{"compound": "clean Mo(110)", "system": "surface Mo atom (bonded to H and 10 Mo; level with the adsorbate-free surface's top heavy atom; one of 6 alike) beside reacted AsH3 (split into As (on Mo) and 3 × H (on Mo)), coverage 0.89 per nm²", "method": "r2SCAN+rVV10", "remark": "other products may be lower", "bond length Mo-H [Å]": 1.91, "shortest bond length Mo-Mo [Å]": 2.64, "longest bond length Mo-Mo [Å]": 3.15}